DFT results

Task: estimate the HSE06 result for Mg3I2Cl4 (Cmce).
Answer: computed E_g (direct) 5.70 eV

Q: What does HSE06 give for Fr₂CuVS₄ (Fddd, No. 70)?
A: The computed E_g (direct) is 2.59 eV.

Task: estimate the PBE+U result for Mn₂VO₅ (C2/c, No. 15).
Answer: computed E_g (direct) 0.95 eV

Task: estimate the r2SCAN result for Fe₃CrO₆ (R3̄, No. 148).
Answer: computed E_g (direct) 0.98 eV

Task: estimate the HSE06 result for Mg2RhH5 (I4mm).
Answer: computed E_g (direct) 2.70 eV

Task: estimate the HSE06 result for Cu₃TaS₄ (P4̄3m, No. 215).
Answer: computed E_g (direct) 2.02 eV

Task: estimate the HSE06 result for Mg3BN3 (P63/m).
Answer: computed E_g (direct) 3.77 eV

Task: estimate the r2SCANh result for Na₂Mn₂Cl₇ (C2/m, No. 12).
Answer: computed E_g (direct) 0.82 eV and mass per unit volume 2.58 g/cm³

Q: What does r2SCAN give for CuNbO₃F (P1̄, No. 2)?
A: The computed E_g (direct) is 1.81 eV.

Task: estimate the HSE06+D3 result for BeCN₂ (I4̄m2, No. 119).
Answer: computed E_g (direct) 5.52 eV and mass per unit volume 2.20 g/cm³

Q: What does HSE06 give for GaZrS3 (P3m1)?
A: The computed E_g (direct) is 1.93 eV.

Task: estimate the HSE06 result for RbCaAs (Pnma, No. 62).
Answer: computed E_g (direct) 2.27 eV